Sr₂TiSnO₆ in P4/mbm, #127 by SevenNet-l3i5 (machine-learned potential) => E − E(I4/m ordering) -2.272 meV per atom